Simulation summary

| compound | symmetry | method | volume [Å³ per atom] |
|---|---|---|---|
| Gd16AgCu15O48 | C2/m | HSE06 | 11.0 |
| RaGe4O9 | P-6c2 | r2SCAN | 14.4 |
| Mg10(CN2)9Br2 | P-3m1 | r²SCAN+rVV10 | 11.9 |
| CaYPt | Pnma | r2SCAN | 26.1 |